compound; space group; case; theory; remark; result
Ti(cyclo[CCHCHCHCH]) adsorbed on Si-terminated C54-TiSi2(111) precovered with 2.2 Ti(Cp) per nm²; -; 1.82 nm² cell; optB88-vdW//rev-vdW-DF2; the same calculation in rev-vdW-DF2 missed its lab check on clean surfaces; formation energy (reference species: Ti(s), CH4(g), H2(g)) 4.67 eV
isolated system of one neutral phosphorus atom and one neutral platinum atom; -; lowest electronic state found, head-on collision, by centre-of-mass energy; scalar-relativistic LDA; not checked against measurements; "distance of closest approach at 300 eV 0.817 angstrom; distance of closest approach at 1000 eV 0.583 angstrom; distance of closest approach at 3000 eV 0.4098 angstrom"
α-cristobalite SiO2(101) with 4.9 single silanols per nm²; -; Al atom (bonded to Cl, and to O of the surface) of intact adsorbed AlCl, coverage 0.61 per nm²; r2SCAN+rVV10; at best metastable, as a reacted form is lower; "bonded Al–Cl distance 2.22 angstrom; adsorbate–surface Al–O bond length 2.09 angstrom; height above the topmost non-hydrogen atom of the adsorbate-free surface 1.3 angstrom"
gaseous GaH2I; -; name: dihydridoiodogallium; ωB97M-V without VV10//ωB97X-D3(BJ); -; total dipole moment 1.60 D
gas-phase reaction Ga(nPr)Cl2 → GaCl2 + nPr; -; -; r2SCAN-D4//PBE0-D3(BJ); not checked against measurements; ΔH_diss(298 K) of the bond 276.7 kJ/mol
O-covered Mo(110) (0.50 ML, threefold sites, 2×1); -; "surface Mo atom (bonded to O, H and 10 Mo; 1.2 Å below the adsorbate-free surface's top heavy atom; one of 2 alike) beside reacted SiH4 (split into SiH3 (on O) and H (on Mo)), coverage 0.89 per nm²"; r2SCAN on r2SCAN+rVV10 geometries; other products may be lower; "ground-state q_Bader(Mo) 0.47 e; Bader charge on core-ionised Mo, counting the hole's positive charge 0.02 e"
cubic BN; -; point defect As_N; hybrid DFT (HSE06); the host's gap may be too narrow; "trap level Et − Ev (0/+) 0.77 eV; trap depth Ec − Et (0/+) 5.02 eV"
TiN; Fm-3m; Si migration by the vacancy mechanism, on N's site, paired with a vacancy of N; optB86b-vdW on r2SCAN geometries; not checked against measurements; Eb(solute–vacancy), with Eb > 0 for attraction 0.15 eV
m-HfO2; -; point defect V_O, charge +1, spin 1/2, on the O site with 3 Hf at a mean 2.08 Å, about C1 symmetry, nucleus: Hf with 6 O at 2.03 to 2.22 Å, 3.44 Å from the atom with the most spin; PBEsol on HSE06 geometries; "hardly checked against measurements for such a metal; the orbital term is left out, and may be large; the isotropic part lacks core polarization"; "Hf-177 isotropic HFCC 67.2 MHz; axial hyperfine constant b of hafnium-177 with A∥ = a + 2b 9.15 MHz"
electron-impact cracking of HSO2 gas to SO2⁺ + H + 2e⁻; -; -; r2SCAN-D4//ωB97X-D3(BJ); not checked against measurements; thermochemical threshold at 0 K 13.03 eV
Si(001)-(2×1) with SB steps having rebonded edges and H passivation away from the reaction site; -; "reaction GeH3* + H* → GeH2* + H2(g) (elimination from an adsorbed fragment; the group's H leaves with the other site's H, and its Ge atom bonds to that site) at two neighbouring rebonded atoms at a step's foot (Si-GeH3 and Si-H), 4.73 nm² cell"; r2SCAN+rVV10; -; "ZPE correction to the barrier -0.11 eV; zero-point vibrational energy (ZPVE) correction to the reaction energy for forming the separated products -0.15 eV"
AlAs; F-43m, no. 216; Lomer edge dislocation, Burgers vector 1/2⟨110⟩, line along ⟨110⟩, glide plane (001), core structure: 5/7 ring, dipole array with cores 20 Å apart; DFT (r2SCAN); "not checked against measurements; the crystal between the cell's cores is strongly sheared"; "shortest Al-As bond length at the As core 2.36 angstrom; max. Al-As bond length, As core 2.64 angstrom; d_As-As (As core) 2.48 angstrom"
4H-SiC; -; point defect Be_C, on the quasi-cubic site of C, net spin 0 μB at charge +2 and 1 μB at charge +1, in a metastable form at charge +1; hybrid DFT (HSE06); "it has rearranged away from the named sites; one charge is never the lowest (negative U); such values missed their lab check"; "FWHM at 0 K of the luminescence from electron capture by a centre of charge +2 0.37 eV; emission bandwidth at 0 K for hole capture by a center of charge +1 0.39 eV"
amorphous Si3N4 with 4.3 NH2 and 4.3 NH per nm², carrying the product of N-H* + WF6 → N-WF5* + HF; -; reaction WF5* + H2 → WHF4* + HF, 1.16 nm² cell; r2SCAN+rVV10; "not checked against measurements; its edge-sharing tetrahedra may be unusually reactive; one patch of a glass that a learned potential made; the precursor's own reaction is doubtful; the products lie above the transition state; the slab has a lower form"; "reaction barrier from the adsorbed state 0.88 eV; transition-state energy referenced to the reactants at infinite separation 0.79 eV"
ZrB2 in the amorphous state; -; without spin; PBEsol on rescaled r2SCAN cells; "not checked against measurements; a learned potential made the glass"; density (ρ) 5.70 g/cm³
lead-doped HfO2 in the polar Pca2_1 phase, Pb on 9.38% of cation sites with compensating V_O on 4.69% of O sites; -; stress-free, one quasi-random Hf29Pb3O61 cell, single domain, axis 1 the long one and 3 along the polarization as counted from fluorite; DFT (PBEsol); not checked against measurements; "d33 -2.3 pm/V; d31 -4.5 pm/V; d32 -4.9 pm/V; d15 -4.8 pm/V; d24 6.9 pm/V; d33,f (clamped film, along c) -4.95 pm/V"